Simulation summary

PtCoNiSi6 (space group I4mm) by MACE-MPA-0 (machine-learned potential) → heat of formation -0.42 eV/atom
NbTi3O8 (space group P2/m) by optB86b-vdW → calculated electronic band gap 0.00 eV
In4O4SSe (space group Pmmm), ε_biax = +1% in the (001) plane by GGA-PBEsol → cell parameter a 3.639 Å, b lattice parameter 4.141 Å, unit cell dimension c 11.67 Å, crystallographic density D_x 5.989 g cm⁻³, avg. NN distance r_NN 2.271 Å, minimum first-shell distance around In 2.174 Å
RbI (space group P6_3/mmc), 1 GPa, relaxed from P63/mmc by MACE-MPA-0+D3(BJ) (machine-learned potential) → elastic stiffness coefficient c44 12.46 GPa
beta-SnSe, ε = +1.6% along [001], all other strain components zero by rev-vdW-DF2 (remark: doubtful) → calculated electronic band gap 0.40 eV [expt.: unstrained SnSe (orthorhombic distorted rock salt): band gap 0.9 eV (300 K, indirect)]
SrAl2TiO6 (space group P4/mmm) by LDA → CBM effective mass 0.87 m0
SnSi11 (space group Cm) by MACE-MPA-0 (machine-learned potential) → heat of formation 0.14 eV/atom
ZrPtP2Br2 (space group Pm) by LDA (remark: doubtful) → N(E) within ~0.2 eV of E_F 0.471 states/eV per atom
Mo6PtAl (space group Pm-3), ε_biax = -0.8% in the (110) plane by GGA-PBEsol (remark: doubtful) → N(E) within ~0.2 eV of E_F 0.602 states/eV per atom
LaBiAl2O6 (space group R32) by LAK → orientationally averaged effective hole mass (harmonic average) 1.931 m0
LuGaO3 (space group P6_3/mmc), [0001]–[11-20] shear strain: +2.25% by LAK → orientationally averaged effective hole mass (harmonic average) 1.221 m0, strain-induced change in total energy 2.075 meV/atom, shear stress 2.521 GPa
Cd2HgSe3 (space group I-4m2) by GGA-PBEsol → crystallographic density D_x 6.431 g cm⁻³, avg. NN distance r_NN 2.642 Å, cell parameter a 4.327 Å, unit cell dimension c 18.27 Å, average of the 4 shortest interatomic distances from the Hg site 2.658 Å